formula & space group & case & theory & remark & top optical phonon [cm⁻¹] \\
\hline
InSiTe$_{3}$ & P-31m & -2.4% uniaxial strain along [1-100], other dimensions held & r2SCAN+D3(BJ) & without LO-TO splitting & 492 \\